DFT results

PBEsol gives Ba3SrIn4P4 in I4mm a formation energy of -0.68 eV per atom.